Simulation summary

With r2SCAN, we obtain for the (103) surface of Re2Al (I4/mmm) a surface energy of 2.93 J/m².

Calculations on a Ti$_3$Zn(100) slab (Pm$\bar{3}$m, No. 221) with r2SCAN yield a surface energy of 1.96 J/m².

With r2SCAN, we obtain for the (110) surface of TiW5Tc2 (Pn-3m) a surface energy of 3.27 J/m².

With r2SCAN, we obtain for a B2 YIn(211) slab a surface energy of 1.02 J/m².